DFT results

* C16H14Cl2N2O2 (space group P2_1/c): r2SCAN+rVV10 oxygen electric field gradient (Vzz) -15.1 ×10²¹ V/m², electric field gradient asymmetry η at the oxygen nucleus 0.26, absolute value of eQV_zz/h at the oxygen nucleus 9.32 MHz, highest nuclear quadrupole resonance frequency of oxygen 2.76 MHz, nitrogen electric field gradient (Vzz) -7.55 ×10²¹ V/m², electric field gradient asymmetry η at the nitrogen nucleus 0.38
* Y-Ag-Zn-Ga compound Y2AgZn3Ga4 (space group P-4m2): r2SCAN meta-GGA yttrium electric field gradient (Vzz) 4.03 ×10²¹ V/m², electric field gradient asymmetry η at the yttrium nucleus 0.12, silver electric field gradient (Vzz) -3.29 ×10²¹ V/m², electric field gradient asymmetry η at the silver nucleus 0.00
* Ba4HfS6 (space group R-3c): r2SCAN+rVV10 hafnium electric field gradient (Vzz) -1.77 ×10²¹ V/m², electric field gradient asymmetry η at the hafnium nucleus 0.00, absolute value of eQV_zz/h at the hafnium nucleus 145 MHz, highest nuclear quadrupole resonance frequency of hafnium 31.0 MHz, sulfur electric field gradient (Vzz) 1.82 ×10²¹ V/m², electric field gradient asymmetry η at the sulfur nucleus 0.98
* europium tin phosphide (EuSnP) (space group P4/nmm): r2SCAN+rVV10 phosphorus electric field gradient (Vzz) 7.93 ×10²¹ V/m², electric field gradient asymmetry η at the phosphorus nucleus 0.00
* C8H12FeN2O4S (space group Pmc21): r2SCAN+rVV10 nitrogen electric field gradient (Vzz) -6.95 ×10²¹ V/m², electric field gradient asymmetry η at the nitrogen nucleus 0.33, absolute value of eQV_zz/h at the nitrogen nucleus 3.44 MHz, highest nuclear quadrupole resonance frequency of nitrogen 2.86 MHz, iron electric field gradient (Vzz) 18.4 ×10²¹ V/m², electric field gradient asymmetry η at the iron nucleus 0.08
* yttrium ruthenium aluminum germanide (Y2RuAl4Ge2) (space group I4/mmm): r2SCAN meta-GGA yttrium electric field gradient (Vzz) -0.01 ×10²¹ V/m², aluminum electric field gradient (Vzz) 3.93 ×10²¹ V/m², electric field gradient asymmetry η at the aluminum nucleus 0.96, absolute value of eQV_zz/h at the aluminum nucleus 13.9 MHz, highest nuclear quadrupole resonance frequency of aluminum 3.72 MHz, germanium electric field gradient (Vzz) 0.31 ×10²¹ V/m²
* C10H8N4O3S (space group P2_1): r2SCAN+rVV10 sulfur electric field gradient (Vzz) -3.12 ×10²¹ V/m², electric field gradient asymmetry η at the sulfur nucleus 0.94, absolute value of eQV_zz/h at the sulfur nucleus 5.23 MHz, highest nuclear quadrupole resonance frequency of sulfur 2.97 MHz
* V-Co-Ir compound V2CoIr9 (space group P4/mmm): r2SCAN meta-GGA vanadium electric field gradient (Vzz) 0.02 ×10²¹ V/m², cobalt electric field gradient (Vzz) -3.89 ×10²¹ V/m², electric field gradient asymmetry η at the cobalt nucleus 0.00, absolute value of eQV_zz/h at the cobalt nucleus 39.5 MHz, highest nuclear quadrupole resonance frequency of cobalt 8.46 MHz